Hf1 O8 Sn3 (P2, No. 3), neutral O vacancy (site 1 of 4), calculated in a cell of 24 atoms / HSE06 / computed largest energy gap near the Fermi level 2.786 eV / computed energy gap between occupied and unoccupied states 2.786 eV
Ge1 Ni1 O4 Zn1 (Cmcm, No. 63) / HSE06 (remark: not the ground state) / computed largest energy gap near the Fermi level 3.454 eV / computed energy gap between occupied and unoccupied states 3.454 eV / largest atomic spin magnetic moment 1.763 μ_B
O5 Y2 Zr1 (C2/c, No. 15), Cl atom occupying an O lattice site (site 3 of 3), 1 in every 20 substituted / TASK / computed largest energy gap near the Fermi level 4.034 eV / computed energy gap between occupied and unoccupied states 1.473 eV
K2PtC6N6 (P-31m), B substituting for C, 1 in 18 / HSE06 / computed largest energy gap near the Fermi level 3.806 eV / computed energy gap between occupied and unoccupied states 2.722 eV / total magnetization of the cell 1 μ_B / largest atomic spin magnetic moment 0.519 μ_B